thermal ALD of Mo on Mo(321) from MoO2(acac)2, then N2H4, doses: 10 Pa for 2 s then 100 Pa for 10 s, with 5 s purges, acac: acetylacetonate | a mean-field microkinetic model on optB88-vdW//rev-vdW-DF2 (worse than guessing on published processes) (remark: this model missed its lab check; every site acts as a step edge in the model; the precursor already loosens a ligand as it lands; the model has no sink for the precursor's carbon, so any that stays limits growth; saturation is unsure, as dense layers rebuild the surface; no growth of Mo, with solid C favoured; that may be false, as this functional puts deposition too far uphill) | net Mo GPC at 100 °C 0.00 atoms/nm² | net Mo GPC at 200 °C 0.00 atoms/nm² | net Mo GPC at 300 °C 0.021 atoms/nm²
thermal MoSi2 ALD on Si-terminated hexagonal MoSi2(10-11) using a Mo(PF3)6/SiH3CH3 pulse sequence, doses: 10 Pa for 2 s then 100 Pa for 10 s, with 5 s purges | a mean-field microkinetic model on r2SCAN+rVV10//rev-vdW-DF2 (worse than guessing on published processes) (remark: this model missed its lab check; saturation is unsure, as dense layers rebuild the surface; no growth of MoSi2, with solid SiC favoured; that may be false, as this functional puts deposition too far uphill) | net Mo GPC at 200 °C 0.00 atoms/nm² | net Si GPC at 200 °C 0.00 atoms/nm² | net Mo GPC at 300 °C 0.00 atoms/nm² | net Si GPC at 300 °C 0.00 atoms/nm²